| crystal | case | theory | remark | result |
|---|---|---|---|---|
| bare (0001) face of beta-Si₃N₄ | N atom (bonded to 2 C and Sn; N-C 1.37 to 1.46 Å, N-Sn 2.10 Å) of intact adsorbed Sn(NMe2)4, adsorbate coverage of 0.67 per nm² | PBEsol ΔSCF on r²SCAN+rVV10 geometries | its lab check passed, but had no case like this; the surface is metastable, as it has a lower form | core-level N 1s binding energy (from the vacuum level of the adsorbate-free surface, calibrated to one measured line) 404.67 eV; core-level N 1s binding-energy shift (relative to the substrate's own line) 1.85 eV |
| F-terminated amorphous SiO₂ (4.1 F nm⁻²) | N atom (bonded to 2 C and Mo) of intact adsorbed Mo(NtBu)2(NMe2)2, adsorbate coverage of 0.69 per nm² | PBEsol ΔSCF on r²SCAN+rVV10 geometries | its lab check passed, but had no case like this; one small patch, and a learned potential made the glass; the surface is metastable, as it has a lower form | core-level N 1s binding energy (from the vacuum level of the adsorbate-free surface, calibrated to one measured line) 404.09 eV |